## cassiterite (tin dioxide), N-N pair (N$_\text{O}$–N$_\text{O}$), charge +2, spin 1, about C1 symmetry, nucleus: Sn with 5 O at 2.01 to 2.06 Å and 1 N at 2.34 Å, 2.34 Å from the atom with the most spin
hybrid DFT (HSE06) results
remark: the isotropic part lacks core polarization
isotropic ¹¹⁹Sn hyperfine coupling constant A$_{iso}$: -225 MHz
anisotropic part (A∥ − a)/2 of the ¹¹⁹Sn hyperfine interaction: -21.2 MHz